compound, case, functional, nuclear quadrupole coupling constant (NQCC) of gallium-69 [MHz], Voronoi spin population of the atom [electrons]
GaN, "Pd_{Ga} center, charge -1, spin 1, about Cs symmetry, nucleus: Ga with 4 N at 1.90 to 1.96 Å, 3.24 Å from the atom with the most spin, mean of 2 alike", r2SCAN on HSE06 geometries, -12.7, 0.002